Simulation summary

Pd3VSe4 (P-43m, #215), on the lattice of VNi3Se4 / mBEEF / density of states within about 0.2 eV of the Fermi energy 1.001 states/eV per atom